DFT results

Calculations on CaCu2SiSe3Te (Ama2) with LDA (remark: doubtful: it includes the strain energy of another functional's geometry) yield an E − E(Cm order, 54% unlike pairs) of 16.63 meV atom⁻¹.
With r²SCAN0, we obtain for ordered Zn0.4Cd0.2Hg0.4Se0.4Te0.6 (P1) (Cm-ordered, unlike-pair fraction 46%) (remark: doubtful: it includes the strain energy of another functional's geometry) an E − E(Cm order, 54% unlike pairs) of 0.648 meV atom⁻¹.
Calculations on ordered InP0.375Sb0.625 (Cm) (Cm-ordered, unlike-pair fraction 46%) with HSE06 (remark: doubtful: it includes the strain energy of another functional's geometry) yield an E − E(Cm order, 54% unlike pairs) of 15.46 meV atom⁻¹.
With MACE-MPA-0 (machine-learned potential), we obtain for YSc2GaN4 (yttrium scandium gallium nitride) (P1) (P1-ordered, unlike-pair fraction 50%) an E − E(Cm order, 54% unlike pairs) of 11.47 meV atom⁻¹.